Computed values

Formula, Symmetry, Case, Theory, Donor level (+1/0) above Ev [eV], Donor ionization energy (+1/0) [eV]
rutile germania, P42/mnm, "substitutional Cr impurity at the Ge site (Cr(Ge)), spin magnetic moments of 1 and 2 μB in charge states +1 and 0, respectively", DD-r2SCAN, 0.39, 4.61